Simulation summary

Within BLYP+D3, GeGaPSe (space group P3m1) is found to have a minimum optical phonon frequency ω_min at the Γ point (imaginary modes negative) of 63.30 cm-1. HoPo (space group I4/mmm) was studied in PBEsol, where its maximum local spin moment equals 3.335 μB. Within r2SCAN, Bi₃Sc₄Se (space group Cmmm) (pressure: 4.5 GPa) is found to have a lattice parameter a of 8.184 angstrom, a lattice parameter b of 11.54 angstrom, a c-axis lattice parameter of 4.074 angstrom, a theoretical density of 7.643 g cm⁻³, an average nearest-neighbour interatomic distance of 2.848 angstrom and a shortest Sc–neighbor distance in the first coordination shell of 2.807 angstrom. Bi₄Cu₂Mg₂Ba₃ (space group P3̄m1) was studied in vdW-DF2, where its average volume per atom equals 35.5 Å^3/atom. Zr₂Si (space group P6₃/mmc) was studied in HSE06 (remark: doubtful: it includes the strain energy of another functional's geometry), where its energy per atom referenced to the I4/mcm structure equals 214.1 meV/atom. When SiC (3C, F-43m) is measured, the smallest direct gap is 6.0 eV (298 K). Within evGW0@r2SCAN, SiC (space group P3m1) is found to have a calculated direct band gap of 4.060 eV. Within MACE-MPA-0 (machine-learned potential), Sc2FeCo3 (space group R-3m) (-1.6% biaxial strain in the (0001) plane) is found to have a strain-induced change in total energy of 4.973 meV/atom and a half-trace of the in-plane stress tensor (compression negative) of -3.723 GPa. ordered Ti₂AlSn₂.₅Ge₀.₅ (space group Cm) was studied in AM05 (remark: doubtful: it includes the strain energy of another functional's geometry), where its formation energy from the elements equals -0.33 eV/atom.